{"formula": "hafnium metal", "sg": "Fm-3m, #225", "case": "neutral vacancy (V_Hf), 27-atom cell", "xc": "GGA-PBEsol", "density of states within about 0.4 eV of the Fermi energy [states/eV per atom]": 1.330}